DFT results

[r2SCAN+U fit to orders, mean field] NaMnCrO4 (Imma), transition: Curie: mean-field Curie temperature by the fit to orders = 168 K